Computed values

crystal; symmetry; system; method; remark; result
tetragonal ordered Si₀.₅Ge₀.₅O₂; I4₁/a; -; HSE06+D3(BJ); without LO-TO splitting; highest Γ-point phonon frequency 916 1/cm
hexagonal LaCuSi; P6₃/mmc; ε_[112̄0] = -4.5%, uniaxial; HSE06; -; wavenumber of the lowest-lying optical phonon at the Brillouin zone centre (negative if imaginary) 76.47 1/cm
tetragonal Cs₂GeF₂Cl₄; I4/mmm; (001)-plane biaxial strain: +1%; r2SCAN; -; "strain energy E_s 0.261 meV per atom; direction-averaged in-plane stress σ_ip (positive for tension) 0.143 GPa"
orthorhombic BaCu₂O₃; Cmmm; -; MACE-MPA-0 (machine-learned potential); -; bulk modulus B_0 84 GPa
Hf2SiGeO8; I-4m2; -; r2SCAN; -; "highest Γ-point phonon frequency of the simulation cell 987.6 1/cm; E_mix (ref. HfSiO₄ and HfGeO₄, both I41/amd) 6.445 meV per atom"
rhombohedral LiSc₂NbO₆; R3; -; PBEsol0+SOC; without LO-TO splitting; highest Γ-point phonon frequency 761 1/cm
MgLa2SiO6; I4/m; -; PBEsol; without LO-TO splitting; highest Γ-point phonon frequency 762 1/cm
tetragonal FeAgO₄; I4̄; at the lattice parameters of RuAgO₄; optB86b-vdW; -; magnetic moment per atom 0.17 μB per atom